polar orthorhombic (Pca21) ZrO2 with Al on 12.5% of the cation sites and compensating vacancies on 3.12% of the O sites, with the dopants filling adjacent cation planes in turn, normal to the polar phase's a axis, stress-free, Zr28Al4O62 cell, uniform polarization reversal with oxygen crossing the cation planes, through Pbcm by r²SCAN+rVV10 (remark: the polar phase is strongly distorted) -> cell volume per cation at the saddle point 32.41 Å³, computed bandgap (at the transition state) 3.27 eV